First-principles data

PET-OMat-S (machine-learned potential) run on FeRh2S4 [P-1] finished: elastic Debye temperature = 350.6 K
HSE run on CuSbAs [#198], under 1 GPa finished: calculated band gap = 0.0 eV
r²SCAN run on Bi2Ge3O9 [#176], +1.5% isotropic strain within the (0001) plane finished: calculated smallest direct gap = 3.655 eV
HSE run on Al8N4AsP3 [#8], +2.25% axial strain in the [010] direction finished: calculated smallest direct gap = 0.883 eV, energy relative to the unstrained cell = 4.533 meV/atom, uniaxial stress, positive in tension = 4.323 GPa
PBEsol+DMFT run on Fe2Co2Al3Si [P4/mmm], -1% uniaxial strain along [001] finished: largest lasting moment of a d shell in the paramagnet = 0.417 μB, largest instantaneous moment of a d shell = 1.651 μB, mass enhancement of the quasiparticles = 1.528
r²SCAN run on Mo3Co2Cu3 [R32], on the lattice of Mo3Ir2Cu3 finished: density of states within about 0.2 eV of the Fermi level = 0.615 states/eV per atom, spin polarisation near the Fermi level = -18.26 %, largest spin moment on one atom = 1.470 μB
MACE-MPA-0 (machine-learned potential) run on ZnFeTi4 [#123] finished: shear modulus (Hill average) = 61.44 GPa, Young's modulus (Hill average) = 160.1 GPa, elastic constant C11 = 230.8 GPa, elastic constant C12 = 75.19 GPa, elastic constant C13 = 109.9 GPa, elastic constant C33 = 171.5 GPa
PET-OMAD-S (machine-learned potential) run on PbPt5Ge [#123] finished: volume = 17 Å³/atom
EAM (force field) run on CuAgNi4 [#38] finished: lowest optical phonon at the zone centre (negative if imaginary) = 97.31 cm⁻¹
rMS-RPBEl run on HgGeH6 [Fm-3m] finished: density of states within about 0.2 eV of the Fermi level = 0.130 states/eV per atom
SevenNet-0 (machine-learned potential) run on Cu3Co5 [#166] (remark: without LO-TO splitting) finished: highest zone-center phonon = 264 cm-1
r²SCAN run on GaRu3 [#221] finished: formation energy = 0.2 eV/atom
AM05 run on MnV5Si2 [#115], uniaxially strained by +1.5% along [001], zero transverse strain finished: density of states within about 0.2 eV of the Fermi level = 0.723 states/eV per atom
PBEsol+SOC run on MnBeS2 [#122], under 4.5 GPa finished: largest spin moment on one atom = 3.969 μB, largest orbital moment on one atom, in size = 0.006 μB
r²SCAN run on KMgCl3 [#148] finished: formation energy = -2.2 eV/atom
DFT-LDA run on Ni3CoFe2 [#10] finished: density of states within about 0.2 eV of the Fermi level = 0.845 states/eV per atom, spin polarisation near the Fermi level = -45.29 %, largest spin moment on one atom = 2.463 μB
PET-OMat-S (machine-learned potential) run on Mg6S5Te [#146] finished: volume = 25 Å³/atom
HSE run on Cd5Hg2S7 [#119], same cell size and shape as Hg2Zn5S7 finished: calculated smallest direct gap = 1.710 eV
HSE run on MgGeTeO6 [#149] finished: bulk modulus = 138 GPa
GGA-PBEsol run on PtSrO3 [#182] finished: lowest optical phonon at the zone centre (negative if imaginary) = 58.49 cm⁻¹, mean electronic relative permittivity = 4.619, long-wavelength refractive index (mean over directions) = 2.149, birefringence (extraordinary less ordinary index) = 0.593
r²SCAN+D3(BJ) run on C6H7NTe3 [#11] finished: formation energy = 0.2 eV/atom
GGA-PBEsol run on Au8Ag [I4/mmm], +0.5% uniaxial strain along [110] (remark: doubtful: the k-mesh, or the interpolation on it, may be too coarse) finished: energy relative to the unstrained cell = 0.220 meV/atom, uniaxial stress, positive in tension = 0.791 GPa
r²SCAN run on ScBiSe3 [P-1], on the lattice of ScBiS3 finished: mean distance to the nearest neighbour = 2.660 Å, mean distance from the Se site to its first shell of neighbours = 2.788 Å
SOGGA11 run on ZnIn2SnN4 [Pm] (remark: without LO-TO splitting) finished: highest zone-center phonon = 612 cm-1